DFT results

the gas-phase reaction SbH2(NiPr2) → SbH2(NHiPr) + propene; PBE0-D3(BJ) (remark: not checked against measurements); enthalpy change of the reaction at 298 K: 70.4 kJ/mol; ΔS of reaction at T = 298 K and p = 1 bar: 189 J/(mol K)
gas-phase reaction SiH3(NsBu2) + NH3 → SiH2(NH2)(NsBu2) + H2; CCSD(T)//PBE0-D3(BJ); enthalpy change of the reaction at 298 K: -54.4 kJ/mol
gas-phase reaction Ge(NEtMe)2 → GeH(NEtMe) + MeN=CHMe; ωB97M-V//PBE0-D3(BJ) (remark: not checked against measurements); enthalpy change of the reaction at 298 K: 120.4 kJ/mol; Gibbs free energy of reaction at 298 K and 1 bar: 64 kJ/mol; Gibbs free energy of reaction at 500 K and 1 bar: 24 kJ/mol; Gibbs free energy of reaction at 700 K and 1 bar: -17 kJ/mol
gas-phase reaction HfCpEt3 → HfCpHEt2 + C2H4; CCSD(T)//PBE0-D3(BJ) (remark: not checked against measurements); enthalpy change of the reaction at 298 K: 111.1 kJ/mol
the gas-phase reaction Mo(OEt)6 + H2O → Mo(OH)(OEt)5 + EtOH; PBE0-D3(BJ) (remark: not checked against measurements); enthalpy change of the reaction at 298 K: 20.7 kJ/mol; ΔS of reaction at T = 298 K and p = 1 bar: 43 J/(mol K)
the gas-phase addition MoO2Cl2 + SiH4 → MoO(SiH3)(OH)Cl2; r2SCAN-D4//ωB97X-D3(BJ) (remark: not checked against measurements); ΔH of reaction at 298 K: 55.3 kJ/mol
gas-phase reaction Al(CH3)ClI → AlI + CH3Cl; ωB97M-V//PBE0-D3(BJ) (remark: not checked against measurements); molar reaction enthalpy at 298 K: 284.2 kJ/mol
the gas-phase addition Mo((CH3)3CN)2(N(CH3)2)2 + NH3 → Mo((CH3)3CNH)((CH3)3CN)(N(CH3)2)2(NH2); ωB97M-V//ωB97X-D3(BJ) (remark: not checked against measurements); ΔH of reaction at 298 K: 28.9 kJ/mol; Gibbs free energy of the products relative to the reactants at 100 °C and 1 bar: 99.6 kJ/mol; Gibbs free energy of the products relative to the reactants at 200 °C and 1 bar: 117.3 kJ/mol; Gibbs free energy of the products relative to the reactants at 300 °C and 1 bar: 134.5 kJ/mol; Gibbs free energy of the products relative to the reactants at 400 °C and 1 bar: 151.3 kJ/mol
the gas-phase reaction cyclo[C(CH(CH3)2)CH2CH2C(CH3)CHCH] → cyclo[C(C(CH3)2)CH2CHC(CH3)CHCH] + H2; CCSD(T)//PBE0-D3(BJ) (remark: not checked against measurements); molar reaction enthalpy at 298 K: 107.5 kJ/mol
gas-phase reaction Ba(NEtMe)2 → Ba(NHMe)(NEtMe) + C2H4; ωB97M(2)//PBE0-D3(BJ) (remark: not checked against measurements); enthalpy change of the reaction at 298 K: 86.8 kJ/mol
gas-phase reaction TeH(CF3) → Te + CHF3; ωB97M(2)//PBE0-D3(BJ) (remark: not checked against measurements; spin-orbit coupling is treated only roughly); enthalpy change of the reaction at 298 K: 47.2 kJ/mol
the gas-phase oxidative addition Co(CO)3 + N2H4 → Co(NH2)2(CO)3; PW6B95-D3(BJ)//ωB97X-D3(BJ) (remark: the same calculation in ωB97M-V missed its lab check on transition metals' reaction enthalpies); ΔH of reaction at 298 K: -57.2 kJ/mol
the gas-phase silylation In(CH3)3 + SiH2Cl2 → In(SiHCl2)(CH3)2 + CH4; PW6B95-D3(BJ)//ωB97X-D3(BJ) (remark: not checked against measurements); ΔH of reaction at 298 K: -58.7 kJ/mol
gas-phase abstraction pathway from GeCl₄ + H to GeCl₃ + HCl; ωB97M-V//ωB97X-D3(BJ); ΔH of reaction at 298 K: -50.4 kJ/mol; Gibbs free energy of the products relative to the reactants at 100 °C and 1 bar: -72.7 kJ/mol; Gibbs free energy of the products relative to the reactants at 200 °C and 1 bar: -78.4 kJ/mol; Gibbs free energy of the products relative to the reactants at 300 °C and 1 bar: -83.7 kJ/mol; Gibbs free energy of the products relative to the reactants at 400 °C and 1 bar: -88.9 kJ/mol
gas-phase reaction MoEt6 + NH3 → MoEt5(NH2) + C2H6; r2SCAN-D4//PBE0-D3(BJ) (remark: not checked against measurements); enthalpy change of the reaction at 298 K: -90.4 kJ/mol
gas-phase reaction NbF5 + H2 → NbHF4 + HF; r2SCAN-D4//PBE0-D3(BJ) (remark: not checked against measurements); enthalpy change of the reaction at 298 K: 168.7 kJ/mol
the gas-phase reaction cyclo[CH2CHCHCH2CHCHCHCH] → cyclo[CCCH2CHCHCH2CHCH] + H2; ωB97M(2)//PBE0-D3(BJ) (remark: not checked against measurements); molar reaction enthalpy at 298 K: 221.8 kJ/mol
gas-phase reaction RuH2(PF3)4 → Ru(PF3)4 + H2; ωB97M-V//PBE0-D3(BJ) (remark: not checked against measurements); molar reaction enthalpy at 298 K: 164.4 kJ/mol
gas-phase reaction TiMe4 + HF → TiMe3F + CH4; r2SCAN-D4//PBE0-D3(BJ) (remark: not checked against measurements); enthalpy change of the reaction at 298 K: -237.4 kJ/mol
oxidative addition reaction RhCl(CO)₂ + N₂H₄ → Rh(NH₂)₂Cl(CO)₂ in the gas phase; ωB97M-V//ωB97X-D3(BJ) (remark: this method missed its lab check on transition metals' reaction enthalpies); ΔH of reaction at 298 K: -32.2 kJ/mol; Gibbs free energy of the products relative to the reactants at 100 °C and 1 bar: 28.2 kJ/mol; Gibbs free energy of the products relative to the reactants at 200 °C and 1 bar: 44.1 kJ/mol; Gibbs free energy of the products relative to the reactants at 300 °C and 1 bar: 59.6 kJ/mol; Gibbs free energy of the products relative to the reactants at 400 °C and 1 bar: 74.8 kJ/mol
the gas-phase reaction Ti(CH3)2Cp2 → Ti(CH2)Cp2 + CH4; r2SCAN+rVV10//PBE0-D3(BJ) (remark: not checked against measurements); molar reaction enthalpy at 298 K: 92.7 kJ/mol
gas-phase reaction Al(N(CH3)2)2(CH3O) → Al(N(CH3)2)2 + CH3O; optB88-vdW//PBE0-D3(BJ) (remark: not checked against measurements); molar reaction enthalpy at 298 K: 449.3 kJ/mol
gas-phase reaction CH3NC(CH3)NCH2 → CH3C(N)NCH2 + CH3; ωB97M(2)//PBE0-D3(BJ) (remark: not checked against measurements); molar reaction enthalpy at 298 K: 321.7 kJ/mol
gas-phase reaction Al(dmap)I2 → Al(CH3N(CH2)CH3)I2 + CH3CHO, dmap: 1-dimethylamino-2-propoxide; rev-vdW-DF2//PBE0-D3(BJ) (remark: not checked against measurements); molar reaction enthalpy at 298 K: 249.2 kJ/mol